Simulation summary

AlGaMgS3Te (space group P1) by DFT (LDA) (remark: doubtful: it includes the strain energy of another functional's geometry) => heat of formation -0.95 eV atom⁻¹
ordered Sn0.25Si0.125Ge0.625 (space group Cm), +3% (001) biaxial strain, out-of-plane dimension fixed by DFT-PBEsol => wavenumber of the lowest-lying optical phonon at the Brillouin zone centre (negative if imaginary) 48.65 cm^-1
ScAl2B6 (space group P6/mmm) by PET-OMat-S (machine-learned potential) => wavenumber of the lowest-lying optical phonon at the Brillouin zone centre (negative if imaginary) 182.9 cm^-1
HP-clinoenstatite MgO3Si, -2.25% biaxial strain parallel to (001) by HSE06+BSE => refractive index at 589 nm including excitonic effects 1.723; vs experiment: unstrained MgO3Si (enstatite (orthorhombic)): refractive index 1.65 (at 589 nm, single value)